m-HfO$_2$($\bar{1}$11) surface with mixed hydroxylation, 2.3 bridging and 2.3 terminal OH per nm², reaction O-H* + O-HfI3* → (O)2HfI2* + HI (later ligand exchange; following O-H* + HfI4 → O-HfI3* + HI; the grafted Hf is bonded to two O and one OH of the surface), 1.31 nm² cell | RPBE//r2SCAN+rVV10 (remark: not checked against measurements) | reaction energy (to the separated products) 0.88 eV | reaction energy (to the separated products, at the best site found) 0.80 eV | reaction energy (to the adsorbed products, before desorption) 0.86 eV | desorption energy of the gaseous product 0.02 eV
RuCl₂(CO)₂* → RuCl₂(CO)* + CO* on Ru(0001) | rev-vdW-DF2 (remark: this method puts whole depositions too far uphill) | reaction energy (each species adsorbed separately) 0.32 eV
reaction of adsorbed N(CH$_3$)$_2$ with adsorbed H$_2$O to form adsorbed HN(CH$_3$)$_2$ and OH on Mo(110) | r2SCAN+rVV10//rev-vdW-DF2 (remark: the same calculation in rev-vdW-DF2 missed its lab check) | activation barrier from the separately adsorbed reactants 0.46 eV
the reaction Ti(cyclo[CCHCHCHCH])* → Ti* + cyclo[CCHCHCHCH]* on Al-terminated Al3Ti(110) | harmonic transition-state theory on optB88-vdW//rev-vdW-DF2 (remark: the same calculation in rev-vdW-DF2 missed its lab check on barriers) | log10 of the forward rate constant in s⁻¹ (200 °C) -7.1 | log10 of the forward rate constant in s⁻¹ (300 °C) -3.5 | log10 of the forward rate constant in s⁻¹ (400 °C) -0.9 | log10 of the backward rate constant in s⁻¹ (300 °C, per site at unit coverages) 11.4